Computed values

GGA-PBEsol gives Nb₃Zr (Cmmm) a density of states within about 0.2 eV of the Fermi energy of 1.595 states/eV per atom and a ⟨vF⟩ of 3.589 10⁵ m/s. PET-OMat-S+D3(BJ) (machine-learned potential) predicts that ordered W₀.₅Mo₀.₅S₂ (P-6m2) (biaxially strained by -3% in the (0001) plane) has a volume of 16.7 Å3/atom.